Calculated properties

We ran MACE-MPA-0 (machine-learned potential) on a neutral native Mg interstitial in Mg3InAlO6 in R3m, #160 (33-atom host supercell, chemical potentials taken from the elemental phases) and found that its ΔEf is 2.00 eV.
We ran HSE06 on BaHAt(100) in P4/nmm, #129 (7.1 Å slab) and found that its electron affinity χ is 1.49 eV.
When a (100)-oriented film of Ti2Pt (~8 Å thick, outermost Pt replaced by Rh) is calculated with HISS, the vacuum work function is 3.53 eV.
When Mg2GaAl2InO8 in Cm, #8 is calculated with PBEsol, the median optical transition energy is 10.01 eV and the enthalpy of mixing ΔH_mix from the R3m end members Mg2GaAl3O8 and Mg2GaIn3O8 is 40.45 meV atom⁻¹.
We ran LDA on Si substituting for Sn (site 3 of 3) in Sn3Ge4 in P-1 (1 in 12) and found that its density of states within about 0.4 eV of the Fermi energy is 0.074 states/eV per atom.
When a neutral Au-on-Ga antisite (next to 4 Au and 6 Cu) in Au3Cu7Ga4 in P-1, #2 (simulation box of 28 atoms) is calculated with PBEsol, the density of states within about 0.4 eV of the Fermi energy is 0.295 states/eV per atom.
When Y5RhPd4(101) in P4/mmm, #123 (10.1 Å slab) is calculated with r2SCAN+rVV10, the vacuum work function is 3.61 eV.
When Zr substituting for Ti in TiNbCo6 in Fm-3m (1 in 4) is calculated with HSE06, the density of states within about 0.4 eV of the Fermi energy is 0.312 states/eV per atom.
We ran r2SCAN on the (101) surface of ScNi2Cu4 in I4/mmm (3.7 Å film) and found that its vacuum work function is 4.72 eV.
We ran r2SCAN+D4 on the (100) surface of CuZn2Al in I4/mmm (3.8 Å film) and found that its surface energy γ is 1.37 J/m^2.
We ran r2SCAN on the (100) surface of PtNi3Al4 in I4/mmm (4.1 Å film) and found that its density of states within about 0.2 eV of the Fermi energy is 0.614 states/eV per atom.
We ran rVV10 on CdZn2STeSe in Cm, #8 and found that its hole effective mass (harmonic mean over directions) is 0.174 m0.